Computed values

Q: What does DD-RSH-CAM give for AlPO4 (aluminium phosphate) (P-43m)?
A: The calculated difference between the lowest direct and fundamental band gaps (E_dir − E_g) in DD-RSH-CAM is 1.04 eV.

Task: estimate the DD-RSH-CAM with spin-orbit coupling result for Ba2Sr3B3O9Cl (Pnma).
Answer: calculated difference between the lowest direct and fundamental band gaps (E_dir − E_g) in DD-RSH-CAM 0.12 eV

Task: estimate the DD-RSH-CAM with spin-orbit coupling result for B1 magnesium selenide.
Answer: calculated difference between the lowest direct and fundamental band gaps (E_dir − E_g) in DD-RSH-CAM 0.94 eV

Q: What does DD-RSH-CAM with spin-orbit coupling give for Sc3In3N2O2F20 (P-1)?
A: The calculated difference between the lowest direct and fundamental band gaps (E_dir − E_g) in DD-RSH-CAM is 0.00 eV.

Task: estimate the DD-RSH-CAM result for LiTmO2 (lithium thulium oxide) (I41/amd) (remark: 4f levels left out).
Answer: calculated difference between the lowest direct and fundamental band gaps (E_dir − E_g) in DD-RSH-CAM 0.03 eV

Task: estimate the DD-RSH-CAM with spin-orbit coupling result for SrCO3 (strontium carbonate) (P-62c).
Answer: calculated difference between the lowest direct and fundamental band gaps (E_dir − E_g) in DD-RSH-CAM 0.00 eV

Task: estimate the DD-RSH-CAM with spin-orbit coupling result for BeYBO4 (I-4).
Answer: calculated difference between the lowest direct and fundamental band gaps (E_dir − E_g) in DD-RSH-CAM 0.06 eV

Task: estimate the DD-RSH-CAM with spin-orbit coupling result for InNaS2 (R-3m).
Answer: calculated difference between the lowest direct and fundamental band gaps (E_dir − E_g) in DD-RSH-CAM 0.23 eV

Q: What does DD-RSH-CAM with spin-orbit coupling give for Bi2O3 (R3)?
A: The calculated difference between the lowest direct and fundamental band gaps (E_dir − E_g) in DD-RSH-CAM is 0.09 eV.

Task: estimate the DD-RSH-CAM result for MgAl2(CN2)4 (R-3m).
Answer: calculated difference between the lowest direct and fundamental band gaps (E_dir − E_g) in DD-RSH-CAM 0.10 eV

Q: What does DD-RSH-CAM with spin-orbit coupling give for Ba2Cs2Te3 (I4/mmm)?
A: The calculated difference between the lowest direct and fundamental band gaps (E_dir − E_g) in DD-RSH-CAM is 0.00 eV.

Task: estimate the DD-RSH-CAM with spin-orbit coupling result for Be2ZnSi3N6 (C222).
Answer: calculated difference between the lowest direct and fundamental band gaps (E_dir − E_g) in DD-RSH-CAM 0.20 eV

Q: What does DD-RSH-CAM with spin-orbit coupling give for Ba2Si(BF4)2F6 (P1)?
A: The calculated difference between the lowest direct and fundamental band gaps (E_dir − E_g) in DD-RSH-CAM is 0.00 eV.

Task: estimate the DD-RSH-CAM result for K2NiF4-type C2S (I4/mmm).
Answer: calculated difference between the lowest direct and fundamental band gaps (E_dir − E_g) in DD-RSH-CAM 0.81 eV